Compound, Symmetry, Functional, Remark, Largest atomic magnetic moment [Bohr magnetons], Magnetization [T], Spin polarization ratio at the Fermi energy (absolute value) [%], E(lowest non-FM order) − E(FM) [meV per magnetic atom], experimental value
InNbTe3, Amm2, r²SCAN+rVV10, the magnetic order is undecided, 0.59, 0.00, 8, -1, -
Mn2Ga, I4/mmm, r2SCAN meta-GGA, -, 3.68, 0.00, 0.00, -23, "Mn2Ga (D0_22, I4/mmm): saturation magnetisation 0.59 T (298 K)"